Computed values

formula & symmetry & system & method & remark & result \\
\hline
low-density amorphous InGaZnO$_4$ (5.24 g/cm³) & - & O atom (bonded to 2 In and 1 Zn; 3.41 Å from the defect) at an O vacancy holding one H (charge -1; as H on metal; the missing O was bonded to 1 In, 1 Ga and 1 Zn; nearest metals In at 1.5 Å, Ga at 1.7 Å, Zn at 1.9 Å, Zn at 3.4 Å and Zn at 3.4 Å) & HSE06 on r²SCAN geometries & such values missed their lab check; a learned potential made the glass; metals trap two of the electrons, and in HSE06 such forms are almost never as stable as charge +1 & electric quadrupole coupling constant C_Q of the O-17 nucleus 5.08 MHz \\
beta-N$_4$Si$_3$ & P6$_3$/m & Mn-on-Si substitution, charge -2, spin 5/2, about Cs symmetry, nucleus: Mn with 4 N at 1.97 to 1.99 Å, part of the defect and with the most spin & HSE06 & - & local spin population from Voronoi analysis 4.471 electrons; l = 0 projected spin population in the atom's PAW sphere 0.026 electrons; p-projected spin magnetization within the atom's PAW sphere 0.078 electrons; d-orbital spin population in the atom's PAW sphere 4.247 electrons \\
gas-phase dissociative ionization e⁻ + BH(OEt) → B(OEt) + H⁺ + 2 e⁻ & - & - & ωB97M-V//ωB97X-D3(BJ) & not checked against measurements & minimum energy thermochemically required for the reaction at 0 K 15.69 eV \\
free pair of neutral technetium and barium atoms & - & lowest unrestricted SCF solution located & scalar-relativistic r²SCAN & - & ⟨S^2⟩ at 0.8 Å separation 0.76; ⟨S^2⟩ at 0.9 Å separation 0.75; ⟨S^2⟩ at 1 Å separation 0.75; ⟨S^2⟩ at 1.1 Å separation 0.75; ⟨S^2⟩ at 1.2 Å separation 0.76; ⟨S^2⟩ at 1.3 Å separation 0.75 \\